DFT results

compound  space group  theory  rms atomic displacement of zirconium per Cartesian direction at 298 K [angstrom]  rms atomic displacement of titanium per Cartesian direction at 298 K [angstrom]  rms atomic displacement of nitrogen per Cartesian direction at 298 K [angstrom]
ordered Zr$_{0.25}$Ti$_{0.75}$N  Pm$\bar{3}$m  r²SCAN  0.047  0.066  0.060